Simulation summary

Task: estimate the PET-OMat-S+D3(BJ) (machine-learned potential) result for a neutral Be interstitial in LiBeP (P4/nmm) (48-atom cell, from the pure elements).
Answer: E_form 2.33 eV

Q: What does SevenNet-0+D3(BJ) (machine-learned potential) give for a neutral phosphorus-site vacancy (site 8 of 10) in ordered Al0.4In0.4Ga0.2P (Pm) (40-atom cell, from the pure elements)?
A: The E_form is 2.47 eV.

Task: estimate the DFT-PBEsol result for a neutral Si-on-Ge antisite in Si2CGe (P-4m2) (under -1% of biaxial strain in the (001) plane (on the ordered crystal's own axes), 32-atom cell, from the pure elements) (remark: doubtful: it includes the strain energy of another functional's geometry).
Answer: E_form -0.23 eV

Q: What does rSCAN give for a neutral H interstitial in Nb2CAs MAX phase (P63/mmc) (32-atom cell, from the pure elements) (remark: doubtful: it includes the strain energy of another functional's geometry)?
A: The E_form is 1.40 eV.

Q: What does DFT-PBE give for a neutral Ga-on-Al antisite (site 3 of 4) in GaAl2As3 (P3m1) (36-atom cell, from the pure elements) (remark: doubtful)?
A: The E_form is 0.31 eV.

Task: estimate the DFT-r2SCAN result for a neutral thorium interstitial in ThCr2Si2 (I4/mmm) (25-atom cell, from the pure elements) (remark: doubtful: it includes the strain energy of another functional's geometry).
Answer: E_form 12.93 eV

Q: What does DFT-PBEsol give for a neutral H interstitial in Si5C2Ge3 (R3m) (30-atom cell, from the pure elements)?
A: The E_form is -0.17 eV.

Q: What does DFT-r2SCAN give for a neutral Te vacancy in rock-salt PbTe (Fm-3m) (32-atom cell, Te-rich) (remark: doubtful)?
A: The E_form is 2.27 eV.

Task: estimate the MACE-MPA-0 (machine-learned potential) result for a neutral Ga vacancy (4-fold site) in inverse spinel MgGa2O4 (Imma) (28-atom cell, from the pure elements).
Answer: E_form 9.33 eV

Q: What does rSCAN give for a neutral Ag-on-Cu antisite in AgCuNiAl (F-43m) (32-atom cell, from the pure elements) (remark: doubtful: it includes the strain energy of another functional's geometry)?
A: The E_form is 0.29 eV.

Q: What does MACE-MPA-0 (machine-learned potential) give for a neutral sulfur-site vacancy (site 2 of 3) in NbWS3Te (P3m1) (24-atom cell, from the pure elements) (remark: doubtful: it includes the strain energy of another functional's geometry)?
A: The E_form is 2.35 eV.

Q: What does DFT-PBEsol give for a neutral W vacancy in WO3 (Pm-3m) (32-atom cell, W-rich)?
A: The E_form is 18.72 eV.

Task: estimate the DFT-r2SCAN result for a neutral Si-on-Ge antisite in GeSiO4 (P21/c) (36-atom cell, from the pure elements) (remark: doubtful: it includes the strain energy of another functional's geometry).
Answer: E_form -2.97 eV

Task: estimate the optB88-vdW result for a neutral Ga vacancy (site 1 of 3) in monoclinic GaTe (C2/m) (36-atom cell, Ga-rich) (remark: doubtful: it includes the strain energy of another functional's geometry).
Answer: E_form 1.54 eV

Q: What does DFT-r2SCAN give for neutral niobium on the tantalum site in ordered Ta0.5Nb0.5P (Imm2) (32-atom cell, from the pure elements)?
A: The E_form is -0.16 eV.

Task: estimate the PET-OMAD-S (machine-learned potential) result for a neutral niobium-site vacancy (next to 3 C and 3 N) in Nb2WCN2 (P3m1) (24-atom cell, from the pure elements).
Answer: E_form 3.88 eV

Q: What does MACE-MPA-0 (machine-learned potential) give for a neutral S vacancy (site 3 of 4) in SnMo3S8 (P-6m2) (36-atom cell, from the pure elements) (remark: doubtful: it includes the strain energy of another functional's geometry)?
A: The E_form is 2.60 eV.

Task: estimate the SevenNet-l3i5 (machine-learned potential) result for a neutral barium-site vacancy in ordered Ba0.5Sr0.5ZnGe (P-6m2) (24-atom cell, from the pure elements).
Answer: E_form 2.45 eV

Q: What does PET-MAD-S 1.6 (machine-learned potential) give for a neutral indium-site vacancy in In4AsN3 (P-43m) (32-atom cell, from the pure elements)?
A: The E_form is 2.34 eV.

Task: estimate the DFT-r2SCAN result for neutral interstitial lithium in B1 RbBr (32-atom cell, Br-rich) (remark: doubtful).
Answer: E_form 1.50 eV

Task: estimate the SevenNet-0 (machine-learned potential) result for a neutral tin-site vacancy (next to 3 Ge and 1 Si) in ordered Sn0.2Si0.1Ge0.7 (Cm) (30-atom cell, from the pure elements).
Answer: E_form 1.30 eV

Task: estimate the DFT (LDA) result for neutral copper on the molybdenum site (next to 8 Al and 2 Cu) in Mo2CuNiAl8 (P4/mmm) (24-atom cell, from the pure elements) (remark: doubtful: it includes the strain energy of another functional's geometry).
Answer: E_form 2.14 eV

Task: estimate the optB88-vdW result for a neutral Hg interstitial in HgBa2CuO4 (P4/mmm) (32-atom cell, from the pure elements) (remark: doubtful: it includes the strain energy of another functional's geometry).
Answer: E_form 1.13 eV

Task: estimate the BLYP result for a neutral carbon-site vacancy (next to 4 Ge) in ordered Ge0.5Si0.5C (P3m1) (32-atom cell, from the pure elements) (remark: doubtful: it includes the strain energy of another functional's geometry).
Answer: E_form 1.64 eV

Task: estimate the AM05 result for a neutral aluminum-site vacancy in ordered Ga0.75Al0.25N (P-43m) (32-atom cell, from the pure elements) (remark: doubtful: it includes the strain energy of another functional's geometry).
Answer: E_form 9.24 eV

Task: estimate the RPBE result for neutral selenium on the tellurium site in MoSeTe (P-6m2) (24-atom cell, from the pure elements) (remark: doubtful: it includes the strain energy of another functional's geometry).
Answer: E_form -0.71 eV

Task: estimate the r2SCAN+D3(BJ) result for a neutral Se vacancy (site 3 of 4) in Cd3SSe2 (Cm) (36-atom cell, from the pure elements) (remark: doubtful: it includes the strain energy of another functional's geometry).
Answer: E_form 3.02 eV

Q: What does PET-OMat-S (machine-learned potential) give for a neutral selenium-site vacancy (next to 3 Mo) in NbMoSe4 (P-6m2) (24-atom cell, from the pure elements) (remark: doubtful: it includes the strain energy of another functional's geometry)?
A: The E_form is 3.11 eV.

Q: What does DFT (LDA) give for a neutral sulfur-site vacancy in ZrSSe (P3m1) (27-atom cell, from the pure elements) (remark: doubtful: it includes the strain energy of another functional's geometry)?
A: The E_form is 3.54 eV.

Q: What does MACE-MPA-0 (machine-learned potential) give for a neutral Se-on-S antisite in CdZnSSe (P3m1) (under -1.5% of biaxial strain in the (0001) plane (on the ordered crystal's own axes), 36-atom cell, from the pure elements)?
A: The E_form is 0.17 eV.

Q: What does SevenNet-0+D3(BJ) (machine-learned potential) give for a neutral Se vacancy (site 2 of 3) in W2SSe3 (P3m1) (24-atom cell, from the pure elements)?
A: The E_form is 3.03 eV.

Task: estimate the DFT-PBEsol result for a neutral molybdenum-site vacancy in WMo2Si6 (C222) (36-atom cell, from the pure elements).
Answer: E_form 3.06 eV